First-principles data

Sc2ZrN2 (space group Immm); DFT (r2SCAN); shear modulus 108 GPa; Young's modulus (Y) 266 GPa; transverse contraction ratio 0.23; calculated density 4.90 g/cm³; bulk modulus B 162 GPa; A^U 0.08
BeLi2NaF6 (space group C2/c); DFT (r2SCAN); number of 2p electrons per fluorine atom in filled states 5.6; centroid of the occupied F 2p PDOS (E_VBM = 0) -1.33 eV
BaPt2ZnSn (space group I-4m2); DFT (r2SCAN); 400–700 nm absorption cross section per volume of a sphere in water in the small-particle limit 23 μm²/μm³; 700–1350 nm absorption cross section per volume of a sphere in water in the small-particle limit 6.6 μm²/μm³
SnCdCsCl5 (space group C2/c); r2SCAN+rVV10; shortest Cd–Cl distance 2.47 angstrom; shortest Sn–Cl distance 2.72 angstrom; shortest Cs–Cl distance 3.37 angstrom
Pd6BaSb4 (space group P-6m2); DFT (r2SCAN); interband ε2 at 0.5 eV 100; interband ε2 at 0.75 eV 59; interband ε2 at 1 eV 26; interband ε2 at 1.25 eV 26; interband ε2 at 1.5 eV 19; interband ε2 at 2 eV 10
VCd2Tl3F9 (space group P-3m1); r2SCAN+U shifted to the HSE06 gap; refractive index extrapolated to infinite wavelength 1.78; ion-clamped dielectric constant 3.17; index of refraction at 589 nm 1.81; long-wavelength birefringence 0.008; Δn(589 nm) 0.001; photon energy hν at the 1 per micron onset of direct absorption 2.91 eV
Sn2CaGe (space group P4/mmm); DFT (r2SCAN); volume per atom 24.4 Å3/atom
Co4La5 (space group C2/m); DFT (r2SCAN); plasma energy ħω_p 1.42 eV; rms Fermi velocity ⟨v_F²⟩^(1/2) 1.67 ×10⁵ m/s; ρλ 44.4 ×10⁻¹⁶ Ω m²; lowest Drude plasma frequency 1.27 eV; largest principal plasma frequency 1.55 eV; product of resistivity and electron mean free path along the most favourable axis 38.2 ×10⁻¹⁶ Ω m²
Hg2RuBr8 (space group P-1); r2SCAN+rVV10; valence-band density-of-states effective mass 10 m₀; hole effective density of states (Nv) at 300 K 8e+20 cm^-3; separation of the two highest valence bands in the VBM spin channel 0.05 eV
TlCdGeBr5 (space group C2/c); r2SCAN+rVV10; centroid of the occupied Ge 4s PDOS (E_VBM = 0) -6.24 eV; number of 4p electrons per germanium atom in filled states 1.6; number of 4p electrons per bromine atom in filled states 5.4; centroid of the occupied Br 4p PDOS (E_VBM = 0) -2.29 eV
Nb2V3B6 (space group Cmmm); DFT (r2SCAN); number of 4d electrons per niobium atom in filled states 4.2; band center ε_4d − EF of occupied Nb states -3.33 eV; number of 3d electrons per vanadium atom in filled states 3.9; band center ε_3d − EF of occupied V states -2.67 eV; number of 2p electrons per boron atom in filled states 2.6; band center ε_2p − EF of occupied B states -5.03 eV
NaPaOS2 (space group Cmcm); r2SCAN shifted to the HSE06 gap; refractive index extrapolated to infinite wavelength 2.58; ion-clamped dielectric constant 6.63; index of refraction at 589 nm 2.98; long-wavelength birefringence 0.641; Δn(589 nm) 1.103; photon energy hν at the 1 per micron onset of direct absorption 1.94 eV
ordered Hg0.5Cd0.5O (space group R-3m); GW (G0W0@r2SCAN); calculated minimum direct band gap 2.03 eV; Z_VBM 0.74; spectral weight of the quasiparticle peak at the CBM 0.81; calculated band gap including spin-orbit coupling 2.07 eV; calculated Eg^dir (with SOC) 2.07 eV
AgVO5As (space group C2/c); r2SCAN+U; number of 4p electrons per arsenic atom in filled states 1.2; centroid of the occupied As 4p PDOS (E_VBM = 0) -6.15 eV; number of 2p electrons per oxygen atom in filled states 4.9; centroid of the occupied O 2p PDOS (E_VBM = 0) -3.87 eV
CuCo3Sc2 (space group R-3m); DFT (r2SCAN); compression modulus 129 GPa
NbK2Br6 (space group P21/c); r2SCAN+rVV10; on-site magnetic moment m_Nb 0.69 Bohr magnetons
Ca2Pd7GaP3 (space group I-4m2); DFT (r2SCAN); E_form -0.86 eV atom⁻¹
MnLiNaTe2 (space group P3m1); r2SCAN+rVV10; E_form -0.94 eV atom⁻¹
β-Sn2P2O7 (space group P-1); DFT (r2SCAN); valence-band hole effective mass at an angle of 14° to the reciprocal axis c* 1.2 m₀; hole mass 6° off the (010) normal 2.6 m₀; hole effective mass at 12 degrees from the crystallographic a direction 3.7 m₀
NbCo3O8 (space group Cc); hybrid DFT (HSE06); largest sphere-integrated Co moment magnitude 1.06 Bohr magnetons
K2LiIrF6 (space group Fm-3m); DFT (r2SCAN); shear modulus 24.7 GPa; Young's modulus (Y) 64.7 GPa; transverse contraction ratio 0.31; calculated density 4.96 g/cm³; bulk modulus B 56.5 GPa; A^U 0.01
Pr2Pt2In (space group P4/mbm); DFT (r2SCAN); volume per atom 24.2 Å3/atom
Co3TeO8 (space group R-3m); r2SCAN+U; DOS(EF) (with SOC) 0.05 per eV per atom
Ga6Pu (space group P4/nbm); DFT (r2SCAN); interband ε2 at 3 eV 27; interband ε2 at 5 eV 7.4